First-principles data

With r2SCAN+rVV10, we obtain for a neutral B atom on Si's site in H-covered 4H-SiC(11-20) (1.07 nm² cell) an average distance from the boron atom in the uppermost atomic layer to the host atoms bonded to it of 1.65 angstrom, an average B–host bond length for B in the third atomic layer of 1.77 angstrom, a mean length of the B atom's bonds to the host (in the fourth atomic layer) of 1.76 Å, a mean length of the B atom's bonds to the host (in the fifth atomic layer) of 1.77 Å and a mean length of the B atom's bonds to the host (in the top atomic layer, without that site's H) of 1.60 Å.